Computed values

HSE06 hybrid DFT predicts that an Al-on-Hf substitution paired with a Ti-on-Hf substitution in polar orthorhombic hafnium(IV) oxide (Pca21) (remark: the host may rearrange around Al_Hf–Ti_Hf(+1); the host may rearrange around Al_Hf(+1); the host may rearrange around Ti_Hf(+2)) has a complex binding energy (energy released on pairing) for Fermi level at the host's own trapped hole's level of 0.04 eV.